## a free-standing (001) film of 6 cation layers cut from polar orthorhombic (Pca21) HfO2, polar axis c, with 1 × (O replaced by NH) on each face per 26 Å² cell, faces named by its polarization as cut
HSE06 on r2SCAN+rVV10 geometries results
remark: not checked against measurements; the film left that phase as it relaxed, and what it became depends on the search
surface excess energy per unit area, averaged over the top and bottom surfaces and referenced to the crystal and free NH3 and H2O at 0 K: 2.017 J/m2
E_rel w.r.t. bulk monoclinic P21/c, NH3(g) and H2O(g) at 0 K: 622.2 meV per cation

## gaseous Fe(CO)2(NO)2, name: dicarbonyldinitrosyliron
ωB97M-V//ωB97X-D3(BJ) results
remark: not checked against measurements; spin-contaminated; not a one-electron transition, so may not be a spectrum's first strong band
anion vertical electron detachment energy (VEDE): 2.50 eV

## gaseous CoMe2, name: dimethylcobalt
CCSD(T)//ωB97X-D3(BJ) results
remark: not checked against measurements; spin-contaminated
electron affinity (vertical): 1.04 eV

## BAs (F-43m), intrinsic SF on (111), biaxially compressed by 2% in the plane
LDA on r2SCAN geometries results
remark: not checked against measurements
planar fault energy: -15.7 mJ/m²

## amorphous indium gallium oxide (3:1 In:Ga) with one O replaced by N, O site, original bond lengths 1.85 Å (Ga) and 2.17, 2.31, 2.32 Å (In), Fermi energy at the CBM, relative to ½N2 and ½O2
HSE06 results
remark: a learned potential made the glass; not checked against measurements, and a related check on crystals missed; one site in one model
E_f (q = -1): 3.83 eV

## amorphous sp²-bonded BN, one NH3 molecule, at one cell's bottleneck, in a ring of 7 B and 7 N atoms, centred 1.29 Å from the nearest atom of the undisturbed glass, closest contact N to B 1.45 Å, at the transition state
r2SCAN+rVV10 results
remark: the glass is a bond-switching model; bonds of the glass change; for the intact gas, which may also react with the glass; a lower path may be missing
ω_harm of the guest (highest mode, fixed host): 3490 cm^-1
2nd highest harmonic normal-mode frequency of the gas species with the glass network fixed: 3330 cm^-1
3rd highest harmonic eigenfrequency of the guest with the glass immobilised: 2980 cm^-1
4th highest harmonic frequency of the guest (host atoms fixed): 1600 cm^-1
5th highest harmonic frequency of the guest (host atoms fixed): 1500 cm^-1
6th highest harmonic frequency of the guest (host atoms fixed): 1410 cm^-1

## one additional Cu atom in a low-density amorphous SiO2 network, net charge +2, mean of per-cell minimum-energy sites
r2SCAN results
remark: the glass is a bond-switching model
Bader charge of Cu: 1.28 e
total spin moment M_tot: 1 μB

## CoAl (Pm-3m), antiphase boundary on (112), with a shift of 1/2[11-1], after sliding sideways from the ideal structure
r2SCAN results
remark: this method missed its lab check
planar fault energy: 1530 mJ/m²